{"formula": "MgO4Zn3", "sg": "Pmn2_1, orthorhombic", "case": "missing Mg atom (V_Mg)", "xc": "r2SCAN with HSE06 band edges", "remark": "further charges may be stable", "N_unpaired (q = +2)": 2, "N_unpaired (q = -1)": 1, "N_unpaired (q = -2)": 0.00}
{"formula": "F7KSc2", "sg": "Cmmm, orthorhombic", "case": "substitutional Hf impurity at the Sc site (Hf_Sc)", "xc": "r2SCAN with HSE06 band edges", "remark": "further charges may be stable", "N_unpaired (q = +1)": 0.00, "N_unpaired (q = 0)": 1}
{"formula": "Ba2InTaO6", "sg": "Fm-3m", "case": "Ba vacancy", "xc": "r2SCAN with HSE06 band edges", "remark": "further charges may be stable", "N_unpaired (q = +2)": 0.00, "N_unpaired (q = -1)": 1, "N_unpaired (q = -2)": 0.00}
{"formula": "AgAl2CuSe4", "sg": "I-42m, tetragonal", "case": "substitutional N impurity at the Se site (N_Se)", "xc": "r2SCAN with HSE06 band edges", "remark": "further charges may be stable", "N_unpaired (q = 0)": 1, "N_unpaired (q = -1)": 0.00}
{"formula": "orthorhombic germanium disulfide", "case": "S self-interstitial (S_i)", "xc": "r2SCAN+rVV10 with HSE06 band edges", "remark": "further charges may be stable; From another starting structure this defect rearranged the whole cell, so a lower form exists, its energies are upper limits, and its levels may be wrong", "N_unpaired (q = +2)": 0.00, "N_unpaired (q = +1)": 1, "N_unpaired (q = 0)": 0.00}
{"formula": "BaTi4O9", "sg": "Pmmn", "case": "O vacancy, site 4e at 0.25 0.6 0.94", "xc": "r2SCAN with HSE06 band edges", "remark": "further charges may be stable", "N_unpaired (q = +2)": 0.00, "N_unpaired (q = +1)": 1}
{"formula": "O14Pb5Ti5", "sg": "P1, triclinic", "case": "substitutional F impurity at the O site (F_O), at (0.42, 0.78, 0.89), Wyckoff 1a", "xc": "r2SCAN with HSE06 band edges", "remark": "further charges may be stable", "N_unpaired (q = +1)": 0.00, "N_unpaired (q = 0)": 1}
{"formula": "1T-platinum disulfide", "case": "substitutional Mn impurity at the Pt site (Mn_Pt)", "xc": "r2SCAN+rVV10 with HSE06 band edges", "N_unpaired (q = 0)": 3, "N_unpaired (q = -1)": 4}
{"formula": "AgGa2AsSe2", "sg": "I-4m2", "case": "Ga on Ag's site", "xc": "r2SCAN+rVV10 with HSE06 band edges", "N_unpaired (q = +2)": 0.00, "N_unpaired (q = +1)": 1, "N_unpaired (q = 0)": 0.00}
{"formula": "Mg2VN3", "sg": "Cmc21", "case": "Al on Mg's site", "xc": "r2SCAN with HSE06 band edges", "remark": "further charges may be stable", "N_unpaired (q = +1)": 0.00, "N_unpaired (q = 0)": 1}
{"formula": "S4Sc2Zn thiospinel", "case": "substitutional vanadium impurity at the Zn site", "xc": "r2SCAN with HSE06 band edges", "remark": "further charges may be stable", "N_unpaired (q = +3)": 0.00, "N_unpaired (q = +2)": 1, "N_unpaired (q = +1)": 2, "N_unpaired (q = 0)": 3}
{"formula": "Mg4TeSe2S", "sg": "P-4m2", "case": "Al on Mg's site, site 2g at 0 0.5 0.15", "xc": "r2SCAN+rVV10 with HSE06 band edges", "remark": "further charges may be stable", "N_unpaired (q = +1)": 0.00, "N_unpaired (q = 0)": 1}